Simulation summary

Rb$_2$MgBr$_2$Cl$_2$ (space group I4/mmm, #139) / DFT (LDA) / calculated lowest direct band-gap energy E$_{dir}$: 4.529 eV
RuNi$_6$Pd$_2$ (space group Immm, #71) / DFT-r2SCAN / mean atomic volume: 12.1 Å³ per atom
SnPt$_3$Te$_8$ (space group P$\bar{3}$m1, #164), -1% biaxial strain in the (0001) plane / r²SCAN+D3(BJ) / lattice parameter a: 4.028 angstrom / lattice parameter c: 22.15 angstrom / calculated density: 9.203 g/cm^3 / mean NN distance: 2.760 angstrom / minimum first-shell distance around Te: 2.685 angstrom / maximum first-shell bond length around tellurium: 3.480 angstrom
VAu$_5$Ag$_2$ (space group I4/mmm, #139) / GAM / density of electronic states g(E) within roughly 0.2 eV on either side of the Fermi level: 0.696 states/eV per atom / spin polarization around the Fermi energy: 53.60 % / max. atomic spin moment m$_s$: 2.467 μ_B